Simulation summary

Crystal & Symmetry & System & Method & Remark & Result \\
\hline
tetragonal Al5Sr2Zn3 & P-4m2 & - & r²SCAN & doubtful & density of states N(E) averaged over approximately EF ± 0.4 eV 0.324 states/eV per atom \\
tetragonal CoCu8 & I4/mmm & (0 0 1) facet, 7.1 Å slab & GGA-PBEsol & doubtful & density of states N(E) averaged over approximately EF ± 0.2 eV 0.606 states/eV per atom; spin polarization P close to the Fermi level -2.80 %; highest spin magnetic moment among all atomic sites 1.737 μB \\
Hf11ZrFe2Ni2 & Amm2 & - & r²SCAN & doubtful: a missing or small moment may come from starting with too little spin, or none & density of states N(E) averaged over approximately EF ± 0.4 eV 0.948 states/eV per atom \\
monoclinic AgPdSr2 & P2_1/m & neutral missing Pd atom (V(Pd)), supercell of 32 atoms & HSE06 & - & density of states N(E) averaged over approximately EF ± 0.4 eV 0.432 states/eV per atom \\
rhombohedral HfIn2MnO6 & R3 & - & PBEsol0 & - & theoretical max. energy gap near EF 2.901 eV; theoretical electronic gap between occupied and empty levels 2.901 eV; highest spin magnetic moment among all atomic sites 4.578 μB \\
triclinic Cd3S3TeZn & P1 & substitutional Sb on the Cd site (Sb(Cd)) (site 2 of 6), 1 of 12 replaced & r2SCAN0 & doubtful & theoretical max. energy gap near EF 1.563 eV \\
monoclinic BiSe4Te & P2/m & 2D form, 4-layer slab & mTASK & - & work function φ 5.7 eV \\
monoclinic Pt2S4Te2V & C2/m & 2D form, 2-layer slab & rVV10 & doubtful & spin polarization P close to the Fermi level 66.04 % \\
Y4PtGa12 & Im-3m & - & BEEF-vdW & - & density of states N(E) averaged over approximately EF ± 0.4 eV 0.256 states/eV per atom \\
monoclinic Ga2SSeTe & Cc & (0 1 0) facet, 6.9 Å slab & LDA & doubtful: it includes the strain energy of another functional's geometry & surface energy per unit area 0.6 J m-2 \\
tetragonal Ga2HfTi2 & P4/mbm & (1 0 0) facet, 3.6 Å slab & r²SCAN & - & work function φ 4.1 eV \\
ScBi3Se6 & P21/m & - & r²SCAN & - & K0 31 GPa \\
AsYZr & - & film, in (100) orientation,, thickness ≈ 8 Å, indices referred to the ordered cell, Dy substituted for the outermost Y & GGA-PBEsol & - & magnetization M 0.9 μB per atom \\
tetragonal NiV & P4/mmm & (1 1 0) facet, 10.6 Å slab & HSE06 & - & density of states N(E) averaged over approximately EF ± 0.2 eV 0.713 states/eV per atom \\
tetragonal NPtRhSr2 & P4/mmm & substitutional C on the N site (C(N)), 1 of 6 replaced & r²SCAN & - & unit cell dimension a 5.346 Å; unit cell dimension c 3.751 Å; mean dopant-site bond length (CN = 2) 1.840 Å; change in cell volume per atom 0.607 % \\
trigonal H6K2NiPd & P-3m1 & substitutional Al on the Ni site (Al(Ni)), 1 of 6 replaced & HISS & - & density of states N(E) averaged over approximately EF ± 0.4 eV 0.048 states/eV per atom; spin polarization P close to the Fermi level -77.77 % \\
tetragonal Al5Ni2Zr & I4/mmm & - & GGA-PBEsol & - & density of states N(E) averaged over approximately EF ± 0.4 eV 0.314 states/eV per atom \\
tetragonal AgAu5Sb & P4/mmm & neutral Au antisite on the Ag site (Au(Ag)), supercell of 28 atoms & GGA-PBEsol & - & density of states N(E) averaged over approximately EF ± 0.4 eV 0.361 states/eV per atom \\
orthorhombic Bi2Hf3Pd4Sb2 & Fmm2 & substitutional vanadium on the Hf site (site 2 of 2), 1 of 9 replaced & HSE06 & doubtful: the moment doesn't fit the electron count, so bands are partly filled on this k-mesh & theoretical electronic gap between occupied and empty levels 0.000 eV; net spin magnetic moment per cell 1.5 μB; highest spin magnetic moment among all atomic sites 2.378 μB \\
cubic Cu7O12Sr & Im-3 & neutral missing O atom (V(O)), 40 atoms per supercell, pure elements as reference & r2SCAN+D3(BJ) & - & defect formation enthalpy ΔHf 1.1 eV \\
In6N3PAs2 & P31m & (10-10) surface, 5.8 Å film & N12 & - & ionization potential (IP) 4.7 eV \\
tetragonal CaPPd2Si & I4mm & (1 0 0) facet, 6.2 Å slab & HSE06 & doubtful: it includes the strain energy of another functional's geometry & surface energy per unit area 1.1 J m-2 \\
SrNiIn4 & Cmcm & (110) surface, 8.6 Å film & HSE06 & - & density of states N(E) averaged over approximately EF ± 0.2 eV 0.493 states/eV per atom \\
orthorhombic In6YZr5 & Immm & (0 0 1) facet, 20.0 Å slab & SevenNet-l3i5 (machine-learned potential) & - & surface energy per unit area 1.1 J m-2 \\